When the mercury indium aluminum telluride HgInAlTe4 [I-4, tetragonal] is calculated with r2SCAN+rVV10 shifted to the HSE06 gap, the index of refraction at 589 nm for light polarized perpendicular to the c-axis is 3.64 and the refractive index along the c axis at 589 nm is 3.49.

When Sr2ScHfAs4 [P2/m] is calculated with r2SCAN+rVV10, the real part of the dielectric function at 633 nm is 4.5 and the ε_2 at 633 nm is 9.5.

We ran r2SCAN+rVV10 on C19H11Cl2CuN3OS2 [P-1] and found that its E_hull is 285 meV atom⁻¹, its cohesive energy E_c is 5.24 eV atom⁻¹ and its ρ_calc is 1.83 g/cm³.

When CrRuO4 [I41md] is calculated with r2SCAN+U, the site-resolved magnetic moment (Cr) is 2.22 Bohr magnetons and the site-resolved magnetic moment (Ru) is -1.36 Bohr magnetons.

We ran r2SCAN on Ga8Ge [Fmmm] and found that its Ga 4s projected DOS at the Fermi level (states/eV per Ga atom) is 0.090, its Ga 4p projected DOS at the Fermi level (states/eV per Ga atom) is 0.28, its Ge 4s projected DOS at the Fermi level (states/eV per Ge atom) is 0.062 and its Ge 4p projected DOS at the Fermi level (states/eV per Ge atom) is 0.40.

We ran r2SCAN on TaMoPt2 intermetallic [P4/mmm, tetragonal] and found that its average imaginary part of the interband relative permittivity (800–2500 nm) is 39.

We ran r2SCAN on Y5Cu4Au intermetallic [P4/mmm, tetragonal] and found that its number of electrons in occupied 4d states per Y atom is 2.2, its occupied Y 4d band center relative to the Fermi level is -2.04 eV, its number of electrons in occupied 3d states per Cu atom is 9.7, its occupied Cu 3d band center relative to the Fermi level is -3.12 eV, its number of electrons in occupied 5d states per Au atom is 9.6 and its occupied Au 5d band center relative to the Fermi level is -5.17 eV.

When the actinium tin hydride AcSnH [Cmcm, orthorhombic] is calculated with r2SCAN, the number of electrons in occupied 6d states per Ac atom is 2.1, the occupied Ac 6d band center relative to the Fermi level is -3.45 eV, the number of electrons in occupied 5f states per Ac atom is 0.4, the occupied Ac 5f band center relative to the Fermi level is -3.23 eV, the number of electrons in occupied 5s states per Sn atom is 1.3 and the occupied Sn 5s band center relative to the Fermi level is -7.86 eV.